[r2SCAN] P21/c ZrO₂ with 6.25% of the cations replaced by Sc, charge-balanced by O vacancies at 1.56% site concentration, cell and ions relaxed to zero stress, single Zr₃₀Sc₂O₆₃ SQS cell: mean static permittivity (at fixed strain) = 19.7, lowest principal static permittivity (at fixed strain) = 16.7, middle principal static permittivity (at fixed strain) = 20.6, highest principal static permittivity (at fixed strain) = 21.9